1. SrCaYAgSe4 in P2/m: DFT (LDA) (remark: doubtful: it includes the strain energy of another functional's geometry) enthalpy of mixing ΔH$_{mix}$ from the P2/m end members Ca$_{2}$YAgSe$_{4}$ and Sr$_{2}$YAgSe$_{4}$ -6.421 meV atom⁻¹